Simulation summary

AgZn2GaS4 (I-42m) | DFT-HSE06 | calculated direct band gap: 2.656 eV
TiMo$_{2}$ (10$\bar{1}$0) surface (No. 164), film thickness 7.6 Å | HSE03 | calculated band gap E$_{g}$: 0.00 eV
Sc4PN3 (Pm-3m) | DFT-PBEsol | θ$_{D}$ from the mean sound velocity: 768.1 K
Sc$_{4}$Ge$_{2}$O (No. 139) | MACE-MPA-0 (machine-learned potential) | G$_{H}$: 48.87 GPa | Young's modulus (Voigt–Reuss–Hill average): 121.7 GPa | C$_{11}$: 170.9 GPa | C$_{12}$: 44.80 GPa | C$_{13}$: 35.51 GPa | C$_{33}$: 146.4 GPa
La4Ti3O12 (R-3), Ba substituting for La (6-fold site), 1 in 12 | DFT-HSE06 (remark: doubtful: a missing or small moment may come from starting with too little spin, or none) | ΔE$_{sub}$: 5.10 eV
Ba2MgAu6Si (R-3m), (11-20) surface, 10.1 Å film | DFT-r2SCAN | γ$_{surf}$: 0.66 J/m²
TaS$_{2}$ (No. 166), Li substituting for Ta (Li$_{\mathrm{Ta}}$), 1 out of 8 | DFT-r2SCAN (remark: doubtful: it includes the strain energy of another functional's geometry) | ΔE$_{sub}$: 1.17 eV
Ga2AlBAs4 (Cm), (010) surface, 9.6 Å film | WC | E$_{vac}$ − E$_{VBM}$: 5.02 eV
Be$_{2}$SnGeP$_{4}$ (No. 82) | DFT-HSE06 (remark: doubtful: it includes the strain energy of another functional's geometry) | enthalpy of formation: -0.30 eV per atom
Ti3AlC (R-3m), W substituting for Al, 1 in 7 | DFT-r2SCAN | ΔE$_{sub}$: 1.69 eV
ordered AlP$_{0.8}$Sb$_{0.2}$ (100) surface (No. 82), film thickness 13.3 Å | BLYP+D3 | E$_{vac}$ − E$_{VBM}$: 4.44 eV
FeTa$_{2}$O$_{6}$ (010) surface (No. 12), film thickness 5.6 Å | DFT-r2SCAN | electron affinity χ: 2.74 eV
Hf$_{4}$RuZn$_{3}$ (110) surface (No. 123), film thickness 11.5 Å | DFT-PBEsol | γ$_{surf}$: 1.98 J/m²
Ta$_{2}$Ti$_{3}$Ru$_{7}$ (No. 156) | PET-OMat-S (machine-learned potential) | G$_{H}$: 43.77 GPa | Young's modulus (Voigt–Reuss–Hill average): 123.2 GPa | maximum zone-centre vibrational frequency of the computational cell: 327.5 1/cm | Poisson's ratio (Voigt–Reuss–Hill average): 0.407 | longitudinal wave speed c$_{L}$ in a polycrystal: 5.080 km s⁻¹ | isotropic aggregate V$_{S}$: 2.014 km s⁻¹
KCaAs (No. 129) | DFT-r2SCAN | conduction-band effective mass: 0.27 mₑ
ScNiSn (10$\bar{1}$0) surface (No. 189), film thickness 12.3 Å | DFT-r2SCAN | density of states within about 0.2 eV of the Fermi energy: 0.589 states/eV per atom
Cs$_{5}$KS$_{6}$ (No. 38) | PBEsol+D3 (remark: doubtful: it includes the strain energy of another functional's geometry) | enthalpy of mixing ΔH$_{mix}$ from the P$\bar{6}$2m end members KS and CsS: 2.775 meV/atom
ZnGaSnSb$_{3}$ (100) surface (No. 44), film thickness 8.8 Å | DFT-PBEsol | density of states within about 0.2 eV of the Fermi energy: 0.264 states/eV per atom
Cs$_{2}$RbFeF$_{6}$ (110) surface (No. 225), film thickness 13.0 Å | DFT-HSE06 | γ$_{surf}$: 0.28 J/m²
WPd6In (P4/mmm) | DFT-r2SCAN | mean atomic volume: 15.5 Å3/atom
ordered ZnSe$_{0.4}$Te$_{0.6}$ (100) surface (No. 44), film thickness 8.3 Å | DFT-HSE06 | E$_{vac}$ − E$_{VBM}$: 5.97 eV
Mg2CdN2 (I4/mmm), (110) surface, 4.4 Å film | DFT-r2SCAN | E$_{vac}$ − E$_{VBM}$: 4.32 eV
MnFe$_{3}$Pt (No. 42) | DFT-PBEsol (remark: doubtful: the cells may differ in a second way, such as a distortion that only some of them made, so their differences needn't come from the stated change) | magnetization M: 2.15 μ_B/atom
LaI$_{3}$ (No. 63), isolated sheet, 3 layers thick | r2SCAN+D3(BJ) | energy of cleavage: 0.24 J/m²